First-principles data

According to r²SCAN, ordered Cs1.5Rb1.5AuGe4 (space group Pmm2) (remark: doubtful: it includes the strain energy of another functional's geometry) has a mixing enthalpy with respect to Pmmn Rb3AuGe4 and Pmmn Cs3AuGe4 of 5.786 meV per atom.

At the r²SCAN level, ordered Cs2.5Rb0.5AuGe4 (space group Pm) (remark: doubtful: it includes the strain energy of another functional's geometry) shows a mixing enthalpy with respect to Pmmn Rb3AuGe4 and Pmmn Cs3AuGe4 of 0.634 meV per atom.